Calculated properties

Crystal	Symmetry	Case	Functional	Remark	Result
rutile SnO2	P4_2/mnm	Zn_Sn–V_O complex, charge-state-specific ground-state geometry	HSEsol	the supercell may bias an open shell's anisotropy; not checked against measurements	minimum principal component of the elastic dipole tensor, charge state +1, Fermi level at the valence band maximum (positive for expansion) -10.5 eV; intermediate principal value of the force dipole tensor (elastic dipole, positive for dilation of the crystal) in the +1 charge state, EF at the valence band top 1.8 eV; P1 in the +1 charge state for EF = Ev (elastic dipole principal values ordered P1 ≥ P2 ≥ P3, positive for dilatation of the crystal) 14.6 eV
HfSiO4	I4_1/amd	P_Si–P_Si complex, charge-state-specific ground-state geometry	r2SCAN meta-GGA	the pair may not be bound; not checked against measurements	minimum principal component of the elastic dipole tensor, charge state -2, Fermi level at the valence band maximum (positive for expansion) 4.5 eV; intermediate principal value of the force dipole tensor (elastic dipole, positive for dilation of the crystal) in the -2 charge state, EF at the valence band top 16.3 eV; P1 in the -2 charge state for EF = Ev (elastic dipole principal values ordered P1 ≥ P2 ≥ P3, positive for dilatation of the crystal) 17.7 eV
MgO	Fm-3m	Sc on Mg's site next to Ti on Mg's site, in its lowest form at each charge	DD-r2SCAN	the pair may not be bound; the supercell may bias an open shell's anisotropy; not checked against measurements	minimum principal component of the elastic dipole tensor, charge state +2, Fermi level at the valence band maximum (positive for expansion) 8.2 eV; intermediate principal value of the force dipole tensor (elastic dipole, positive for dilation of the crystal) in the +2 charge state, EF at the valence band top 9.9 eV; P1 in the +2 charge state for EF = Ev (elastic dipole principal values ordered P1 ≥ P2 ≥ P3, positive for dilatation of the crystal) 10.3 eV
Si	-	Pt_Si–F_i complex, charge-state-specific ground-state geometry	DD-r2SCAN	-	minimum principal component of the elastic dipole tensor, charge state -1, Fermi level at the valence band maximum (positive for expansion) -6.5 eV; intermediate principal value of the force dipole tensor (elastic dipole, positive for dilation of the crystal) in the -1 charge state, EF at the valence band top 0.3 eV; P1 in the -1 charge state for EF = Ev (elastic dipole principal values ordered P1 ≥ P2 ≥ P3, positive for dilatation of the crystal) 17.2 eV
β-Ga2O3	C2/m	Zn_Ga–V_O complex, charge-state-specific ground-state geometry	r2SCAN meta-GGA	not checked against measurements	minimum principal component of the elastic dipole tensor, charge state +1, Fermi level at the valence band maximum (positive for expansion) 1.4 eV; intermediate principal value of the force dipole tensor (elastic dipole, positive for dilation of the crystal) in the +1 charge state, EF at the valence band top 5.9 eV; P1 in the +1 charge state for EF = Ev (elastic dipole principal values ordered P1 ≥ P2 ≥ P3, positive for dilatation of the crystal) 7.4 eV
Ag	-	Al_Ag–V_Ag complex, in the most stable geometry along its diffusion pathway	r2SCAN meta-GGA	a rival form or path lies close; the same calculation in PBEsol missed its lab check	P_min, lowest principal value of the elastic dipole tensor Pij (P > 0 for expansion) -5.8 eV; intermediate eigenvalue of the elastic dipole tensor (positive for lattice expansion) -4.9 eV; largest principal value of the elastic dipole tensor (positive for lattice expansion) -4.9 eV
monoclinic HfO2	P21/c	In on Hf's site next to a vacancy of O, in its lowest form at each charge	HSE06 hybrid DFT	not checked against measurements	minimum principal component of the elastic dipole tensor, charge state -1, Fermi level at the valence band maximum (positive for expansion) 0.0 eV; intermediate principal value of the force dipole tensor (elastic dipole, positive for dilation of the crystal) in the -1 charge state, EF at the valence band top 1.3 eV; P1 in the -1 charge state for EF = Ev (elastic dipole principal values ordered P1 ≥ P2 ≥ P3, positive for dilatation of the crystal) 3.0 eV
diamond-cubic Ge	Fd-3m	As on Ge's site next to a vacancy of Ge, in its lowest form at each charge	r2SCAN meta-GGA	the spin is unsure	minimum principal component of the elastic dipole tensor, charge state -1, Fermi level at the valence band maximum (positive for expansion) -10.4 eV; intermediate principal value of the force dipole tensor (elastic dipole, positive for dilation of the crystal) in the -1 charge state, EF at the valence band top -10.4 eV; P1 in the -1 charge state for EF = Ev (elastic dipole principal values ordered P1 ≥ P2 ≥ P3, positive for dilatation of the crystal) -1.1 eV